Computed values

formula	case	functional	remark	unpaired electrons (charge +3)	unpaired electrons (charge +2)	unpaired electrons (charge +1)	unpaired electrons (charge 0)	unpaired electrons (charge -1)	local moment on the W atom (charge +2, in its PAW sphere) [μB]
rhombohedral LaAlO₃	tungsten dopant on an aluminum site	r2SCAN	the spin is unsure	0.0	1	2	3	2	0.75